According to r2SCAN, ZrAs (space group Fm-3m) (structure optimized with r2SCAN) (remark: the lattice has imaginary phonons at 295 K in one or more functionals) has a mean Fermi velocity vF of 7.88 ×10⁵ m/s.
At the scalar-relativistic CCSD(T) level, an isolated pair of neutral Ga and Ag atoms (lowest electronic state found, head-on collision, by centre-of-mass energy) (remark: not checked against measurements) shows a r_min at 1 eV of 1.865 Å, a r_min at 3 eV of 1.763 Å, a r_min at 10 eV of 1.577 Å, a r_min at 30 eV of 1.360 Å, a r_min at 100 eV of 1.107 Å and a r_min at 300 eV of 0.866 Å.
According to RPBE on rescaled r²SCAN geometries, the complex formed by two interstitial nitrogen atoms in CuAl2 (space group I4/mcm) (θ-phase supercell with 96 lattice sites) (remark: not checked against measurements; may not be converged with the k-mesh) has an Eb of the most stable configuration found (Eb > 0 for attraction) of -0.010 eV.
According to r2SCAN, MoSi2 (space group I4/mmm) (C11b-type, stress-relaxed [100] tensile test, constant hydrostatic P = 8 GPa, stress and strain referenced to the unstretched crystal at P) has a spacing of the Si-Si neighbours stretched most by the load at 12.5% strain in tension of 2.689 Å.
At the rev-vdW-DF2 level, the reaction AlH3I(a) → AlH3(a) + I(a) on Al-terminated γ-TiAl(110) shows an aluminum-iodine distance in the activated complex (bond being broken) of 3.05 Å, a magnitude of the TS imaginary frequency with the slab atoms held fixed of 44 cm-1, a net charge on the adsorbate at the saddle point (Bader partitioning) of -1.79 e and a change in forward activation energy on including zero-point energy of -0.03 eV.
According to HISS, V_O–H complex near the a-SiO2/a-InGaZnO4 interface, model 2 (depth in a-InGaZnO4 = 6.6 Å, relative to interface 1) (remark: one site in one model; a metastable level in HSE06; the passivant doesn't stay bonded at the defect; the same calculation in HSE06 missed its lab check) has a thermodynamic transition level ε(+2/+1) relative to the valence band maximum of amorphous InGaZnO4 of 2.45 eV.
At the ωB97M-V//ωB97X-D3(BJ) level, the gas-phase dissociative ionization e⁻ + SnMeF3 → SnMeF2⁺ + F + 2 e⁻ (remark: not checked against measurements) shows a thermochemical onset at 0 K of 13.21 eV.
According to HSE06 on r²SCAN geometries, a Zn atom (bonded to 4 O at 1.91 to 2.03 Å) in amorphous indium gallium zinc oxide with an atomic ratio of In:Ga:Zn = 1:1:4 (undefected host, quenched structure no. 3) (remark: such values missed their lab check; a learned potential made the glass) has a C_Q (e²qQ/h) of ⁶⁷Zn of -22.0 MHz.
According to TASK, an interstitial H atom near the interface of an Al2O3 layer on Si(001) (7.9 Å into the Si from interface 2, the lower (001) face of Si against Al2O3, bonded to 2 Si at charge +1, bonded to 1 Si at charge -1) (remark: one site in one model; shallow levels aren't counted) has a most stable defect charge state with the Fermi energy at the top of the silicon valence band of 1 e and a most stable charge state for a Fermi level at the Si conduction-band edge of -1 e.
At the transition-state theory on HSE06-D3(BJ)//r²SCAN+rVV10 level, the reaction O-H* + Hf(NMe2)4 → O-Hf(NMe2)3* + HNMe2 (with further changes of bonds; Hf(NMe2)4 = tetrakis(dimethylamido)hafnium) on amorphous Si2N2O (1.7 NH2/nm², 3.4 OH/nm², 3.4 NH/nm²) (1.18 nm² supercell, gas pressure 10 Pa) (remark: r2SCAN+rVV10 missed its lab check on sticking probabilities; crowded by its periodic images; its edge-sharing tetrahedra may be unusually reactive; one patch of a glass that a learned potential made; other bonds change too; the adsorbed molecule has a nearly broken bond; the slab has a lower form; with estimated vibrations) shows a log10 of net reaction events per site per second at 150 °C, disregarding competing reactions of 4.1, a log10 of net reaction events per site per second at 250 °C, disregarding competing reactions of 2.6, a log10 of net reaction events per site per second at 350 °C, disregarding competing reactions of 0.7 and a log10 of net reaction events per site per second at 450 °C, disregarding competing reactions of -0.6.
According to rev-vdW-DF2, the reaction (MeCp)* → cyclo[C(CH2)CHCHCHCH]* + H* on Rh(111) (remark: this method missed its lab check) has an energy barrier for the surface reaction from the adsorbed initial state of 0.38 eV.
At the scalar-relativistic MP2 level, the Ge–Hf pair (neutral atoms, isolated) (lowest-lying state found, measured from the free-atom dissociation limit) (remark: not checked against measurements; lacks spin-orbit coupling, which matters here) shows an energy relative to the separated atoms at R = 1 Å of 173.5 eV, an energy relative to the separated atoms at R = 1.1 Å of 109.7 eV, an energy relative to the separated atoms at R = 1.2 Å of 69.53 eV, an energy relative to the separated atoms at R = 1.3 Å of 44.09 eV, an energy relative to the separated atoms at R = 1.4 Å of 27.75 eV and an energy relative to the separated atoms at R = 1.5 Å of 17.14 eV.
At the r²SCAN+rVV10 level, silicon-doped Hf0.5Zr0.5O2 in the polar Pca2_1 phase, Si on 6.25% of cation sites ((111) film, in-plane biaxial strain -2%, a single quasi-random Hf15Zr15Si2O64 configuration) shows a mean qB(Si) of 3.31 e, a mean qB(Hf) of 2.72 e, a mean qB(Zr) of 2.69 e and a mean qB(O) of -1.37 e.
At the harmonic transition-state theory on rev-vdW-DF2 level, CH3NH(ads) → CH3N(ads) + H(ads) on Si-terminated C54-phase TiSi2(111) (remark: this method missed its lab check on barriers) shows a log10 of the forward rate coefficient in s⁻¹ at 200 °C of 4.1, a log10 of the forward rate coefficient in s⁻¹ at 300 °C of 5.7, a log10 of the forward rate coefficient in s⁻¹ at 400 °C of 6.9 and a base-10 logarithm of the per-site reverse rate constant in s⁻¹ at 300 °C and unit coverages of 4.3.
At the LAK level, LaNiGa2 (space group Cmmm) (r2SCAN-optimized geometry with lattice parameters a < c < b) shows a ρ₀λ product along a (constant mean free path approximation) of 11.2 ×10⁻¹⁶ Ω m², a ρ₀λ product along b (constant mean free path approximation) of 54.2 ×10⁻¹⁶ Ω m², a ρλ along the c axis at constant λ of 9.39 ×10⁻¹⁶ Ω m² and a ρλ (constant λ, from direction-averaged σ) of 14.0 ×10⁻¹⁶ Ω m².
According to DLPNO-CCSD(T)/CBS//B3LYP-D4 plus ωB97M-V/SMD solvation, the breaking of the Si-O bond in a cluster model of SiO2, Si(OSiH3)2F-OSiH3, on reaction with F⁻ in the aqueous phase (3 extra explicit H2O, [etchant] = 1 M, associative pathway) (remark: this method missed its lab check) has a Gibbs free energy of association of the separated reactants into the reactant complex at 25 °C of 28.0 kJ mol⁻¹, a G(TS1) − G(separated reactants) for Si–F formation at 25 °C of 41.8 kJ mol⁻¹, a G(first intermediate, adduct) − G(separated reactants) at 25 °C of 9.0 kJ mol⁻¹, a free energy of the second transition state (formation of the Si–O bond) relative to the isolated reactants at 25 °C of 45.7 kJ mol⁻¹, a Gibbs free energy change from the separated reactants to the second intermediate, an adduct, at 25 °C of 48.8 kJ mol⁻¹ and a ΔG(TS3, 3 H transfers) vs. separated reactants at 25 °C of 100.3 kJ mol⁻¹.
According to r²SCAN with a full core hole, an O atom (of a hydroxyl; neighbours In at 2.13 Å (which has 6 O), In at 2.25 Å (6 O), In at 2.34 Å (6 O); H at 1.008 Å; 1.01 Å from the defect) at interstitial H (charge +1; as a hydroxyl; nearest metals Zn at 2.2 Å, In at 2.6 Å, In at 2.7 Å, In at 2.8 Å and In at 2.9 Å) in amorphous indium gallium zinc oxide with an atomic ratio of In:Ga:Zn = 10:1:1 (broadening of 1 eV, energy axis shifted so the ZnO peak matches experiment) (remark: not checked against measurements; a learned potential made the glass) has an absolute height of the 1st of 2 peaks in the oxygen K-edge absorption spectrum of 0.87 Mb and a peak absorption cross section at the oxygen K edge (2nd peak out of 2) of 1.19 Mb.
At the LAK + a wind-force scattering model level, the vacancy-mediated Al self-diffusion jump in Al6Re (space group Cmcm) (hop between symmetry-related 8f Al sites 2.69 Å apart, Δr = (0, 0, 0.3) in direct coordinates) (remark: the same calculation in r2SCAN missed its lab check; the calculated sign isn't robust; its sign is often wrong in transition metals) shows a wind effective valence times resistivity, K, with the current parallel to the atomic jump (negative sign for a wind force along the electron flow) of 18 μΩ cm.
At the r²SCAN+rVV10 level, a loss peak (mostly the O-H stretch of OH bonded to two In) in the infrared difference spectrum (after less before, reacting groups only, field normal to the surface, 20 cm-1 line width) of the step O-H* + MoO2Cl2 → O-MoO2Cl* + HCl on hydroxylated bixbyite In2O3(111) surface with 3.4 bridging OH/nm² (in-plane cell area of 1.8 nm²) (remark: such values missed their lab check in r2SCAN+rVV10; the product may have lower forms) shows a harmonic frequency of 3804 cm-1.
At the r²SCAN+rVV10 level, K on Mo's site in 2H-MoS2 (space group P63/mmc) (remark: the spin is unsure) shows a number of unpaired electrons in the 0 charge state of 1 and a K local moment for q = 0 (PAW sphere) of 0.01 μB.
According to LAK on r²SCAN geometries, an O atom (bonded to 3 In and 1 Ga; 2.94 Å from the defect) at an O vacancy holding one H (charge -1; as H on metal; the missing O was bonded to 3 In and 1 Ga; nearest metals In at 1.7 Å, Ga at 2.2 Å, In at 2.2 Å, Ga at 2.5 Å and Ga at 3.5 Å) in indium gallium oxide (amorphous, 2 In per 1 Ga) (remark: such values missed their lab check; a learned potential made the glass; metals trap two of the electrons, and in HSE06 such forms are almost never as stable as charge +1) has a C_Q (e²qQ/h) of ¹⁷O of 2.75 MHz.
According to transition-state theory on r²SCAN+rVV10, the reaction N-H* + ZrCp(NMe2)3 → N-Zr(NMe2)3* + CpH (ZrCp(NMe2)3 = (cyclopentadienyl)tris(dimethylamido)zirconium) on amorphous Si3N4, surface groups: 4.3 NH2/nm² + 4.3 NH/nm² (1.16 nm² supercell, gas pressure 10 Pa) (remark: this method missed its lab check on sticking probabilities; includes a surface proton's move; its edge-sharing tetrahedra may be unusually reactive; one patch of a glass that a learned potential made; the slab has a lower form; with estimated vibrations) has a log10 of net reaction events per site per second at 150 °C, disregarding competing reactions of -8.4, a log10 of net reaction events per site per second at 250 °C, disregarding competing reactions of -7.6, a log10 of net reaction events per site per second at 350 °C, disregarding competing reactions of -7.1 and a log10 of net reaction events per site per second at 450 °C, disregarding competing reactions of -6.6.
At the LDA level, monoclinic HfO2 (P21/c) alloyed with Ce at 12.5% of the metal sites (zero external stress, random alloy modelled by one Hf28Ce4O64 SQS) (remark: not checked against measurements) shows an E − E_Pca2_1 of -17.9 meV per formula unit.
According to HSE06, hydrogen at an interstitial site in HfZrO4 (space group Cmmm) (remark: a lower state may be missing; the carriers may be the host's own; a charge may not be stable; a further charge may be stable) has a minimum stable charge state of -1 e.
At the rev-vdW-DF2 on r²SCAN+rVV10 geometries level, the reaction Si-H + H2 → Si-H + H2 of one molecule with one Si-H bond in H12Si108 model of a-Si:H with 10% H (at one 1.5 Å bond picked for a low product, with the attacked Si bonded to 1 H and 3 Si, and the leaving H to 1 Si) (remark: barely checked against measurements; a learned potential made the glass; other bonds change too; some cells of the glass have a lower form; probably about 0.2 eV too low, to judge by coupled cluster on molecules; counted from a lower form of the glass) shows an energy of the activated complex relative to the free gas and the bare glass of 2.38 eV.
At the PBEsol on HSE06 geometries level, chlorine replacing carbon in 4H-SiC (space group P6_3mc) (4H polytype, charge 0, spin 1/2, on the hexagonal site of C, about Cs symmetry, nucleus: Si with 4 C at 1.88 to 1.91 Å and 1 Si at 2.64 Å, 2.64 Å from the atom with the most spin, mean of 2 alike) (remark: the isotropic part lacks core polarization) shows a ²⁹Si a_iso of -26.0 MHz and an axial spin-dipolar term b of the ²⁹Si A-tensor (A∥ = a_iso + 2b) of -1.41 MHz.
According to r2SCAN, Co at the coincidence interface of Cu(111) with Ta-terminated WC-type TaN(0001) (one solute atom per 0.66 nm², matched at 4:3 surface cells, rotated by 30°, TaN strained by -0.6% and -0.6%) (remark: this method missed its lab check; an idealized interface, with no sites tried inside the TaN; the host has moments that may be an artifact; the conductor would break within itself first) has a Rice-Wang change in cleavage work per impurity atom (negative when embrittling), impurity left on the Cu side of the cleaved interface of 0.31 eV and a change in work of separation per area for cleavage that leaves the solute on copper of 0.07 J m⁻².
At the PBE0-D3(BJ)/SMD//B3LYP-D4 with no outer waters level, the aqueous equilibrium [Ti(H2O)7]⁴⁺ + F⁻ ⇌ [TiF(H2O)5]³⁺ + 2 H2O (remark: the same calculation in ωB97M-V/SMD missed its lab check; the method's mean absolute error on like measurements is 8.8 log units) shows a log₁₀ K_bind (25 °C) of 37.5.
According to ωB97M-V//ωB97X-D3(BJ), the gas-phase dissociative ionization e⁻ + BH(NHMe)2 → BH(NHMe) + NHMe⁺ (rearranged) + 2 e⁻ (remark: not checked against measurements) has a thermochemical onset at 0 K of 11.24 eV.
At the r²SCAN on r²SCAN+rVV10 geometries level, a surface Zr atom (bonded to 6 O, and to O of the adsorbate; 1.3 Å below the adsorbate-free surface's top heavy atom; one of 2 alike) beside reacted acetic acid (split into C2H3O2 (on Zr) and H (on O)) on clean (-111)-oriented monoclinic ZrO2 surface (coverage 0.75 × 10¹⁴ cm⁻²) (remark: other products may be lower) shows an initial-state Bader charge of Zr (no core hole) of 2.67 e, a Bader atomic charge q(Zr) in the core-hole final state, hole charge counted of 2.71 e and an initial-state Zr 3d5/2 CLS range over like atoms (max − min) of 0.05 eV.
At the ωB97X-D3(BJ) level, gaseous ZrF4(C2H4)⁺ (doublet, in loosely held pieces, cation of: (ethylene)tetrafluorozirconium) shows a zero-point energy of 1.628 eV.
At the r²SCAN+rVV10 level, the reaction P-O + NH3 → P-NH2 + H-O of one molecule with one P-O bond in BPSG oxide with atomic ratios B/Si = 3/14 and P/Si = 2/14 (simulation cell Si28B6P4O75) (one typical scissile bond of 1.57 Å, first coordination shell of the attacked P: 4 O, of the leaving O: 1 P and 1 Si subtending 138°) (remark: this method missed its lab check on reaction energies; the glass is a bond-switching model) shows an energy of the product minus that of the free molecule plus the empty glass of 0.28 eV.